## rutile titania (#136), Zn_Ti
r²SCAN results
number of singly occupied orbitals in the +1 charge state: 1
number of singly occupied orbitals in the 0 charge state: 0.0
number of singly occupied orbitals in the -2 charge state: 0.0

## ordered In₀.₁₂₅Al₀.₈₇₅N (#8), Ta_In, ordered phase of the alloy
r²SCAN results
remark: the spin is unsure
number of singly occupied orbitals in the +2 charge state: 0.0
number of singly occupied orbitals in the +1 charge state: 1
number of singly occupied orbitals in the 0 charge state: 2
Ta local moment for q = +1 (PAW sphere): 0.63 μ_B
Ta local moment for q = 0 (PAW sphere): 0.88 μ_B

## rutile SnO2 (P42/mnm), Ag on Sn's site
r²SCAN results
remark: the spin is unsure
number of singly occupied orbitals in the +1 charge state: 0.0
number of singly occupied orbitals in the 0 charge state: 1
number of singly occupied orbitals in the -1 charge state: 2
Ag local moment for q = 0 (PAW sphere): 0.34 μ_B
Ag local moment for q = -1 (PAW sphere): 0.82 μ_B

## zincblende gallium(III) arsenide (#216), Nb_Ga
r²SCAN results
remark: the spin is unsure
number of singly occupied orbitals in the +1 charge state: 1
number of singly occupied orbitals in the 0 charge state: 2
Nb local moment for q = +1 (PAW sphere): 0.73 μ_B
Nb local moment for q = 0 (PAW sphere): 1.32 μ_B